Computed values

Task: estimate the PBEsol ΔSCF on r2SCAN+rVV10 geometries result for an N atom (in C11H24N3Zr; bonded to 2 C and Zr) of reacted ZrCp(NMe2)3 (turned into C11H24N3Zr (with H from the slab, on Ga and O)) on InGaZnO$_4$ (amorphous, 6.9 surface OH per nm²) (adsorbate coverage of 0.86 per nm²) (remark: its lab check passed, but had no case like this; one small patch, and a learned potential made the glass; the surface is metastable, as it has a lower form; other products may be lower).
Answer: N 1s binding energy (referenced to the vacuum level of the adsorbate-free surface, calibrated to one measured line) 403.52 eV

Q: What does rev-vdW-DF2//r2SCAN+rVV10 give for the reaction [C2H3O2]* + Mo(NtBu)2(NMe2)2 → NMe2* + [C2H3O2]Mo(NtBu)2(NMe2) (Mo(NtBu)2(NMe2)2 = bis(tert-butylimido)bis(dimethylamido)molybdenum) at a full inhibitor layer of acetic acid (bound by AcOH + OH* → C2H3O2* + H2O; 3.4 per nm²) on a-SiO$_2$ with an OH site density of 4.1 sites/nm² (1.45 nm² of surface per supercell) (remark: not checked against measurements; one patch of a glass that a learned potential made; the slab has a lower form)?
A: The reaction energy with the products still adsorbed, referenced to the separated reactants is -0.71 eV and the overall reaction energy, separated reactants to separated products is 0.15 eV.